First-principles data

formula & system & functional & remark & initial-state Zn 1s binding-energy shift (relative to its element's mean in the defect-free film) [eV] & initial-state Zn 1s binding-energy shift (relative to the same atom without the defect) [eV] \\
\hline
amorphous InGaZnO$_{4}$ quenched at 270 K/ps & Zn atom (bonded to 4 O; 3.18 Å from the defect) at interstitial H (charge -1; as H on metal; nearest metals In at 1.8 Å, In at 1.9 Å, In at 2.6 Å, Zn at 3.2 Å and In at 3.6 Å) & r²SCAN & not checked against measurements; a learned potential made the glass; usually not the lowest form at this charge; without the cell's charged background, about 0.2 eV higher per unit of positive charge; with the core hole its sign may differ & 0.34 & -0.06 \\